Computed values

Compound & Symmetry & System & Functional & Energy relative to the unstrained cell [meV/atom] & Uniaxial stress, positive in tension [GPa] \\
\hline
HgBeS$_{2}$ & P$\bar{4}$m2 & [001] axis strained by -2.25%, remaining dimensions unchanged & DFT-LDA & 4.032 & -2.934 \\